{"compound": "K4NiPdAs4", "space_group": "C2/m, #12", "method": "r2SCAN meta-GGA", "Hill shear modulus [GPa]": 13.20, "isotropic Young's modulus in the Voigt–Reuss–Hill (VRH) scheme [GPa]": 33.43, "ΔE_mix vs. Cmcm K2NiAs2 and Cmcm K2PdAs2 [meV/atom]": -1.810, "ν (Hill average)": 0.266, "longitudinal sound velocity v_l (polycrystalline) [km/s]": 3.312, "S-wave velocity of the polycrystalline material [km/s]": 1.870}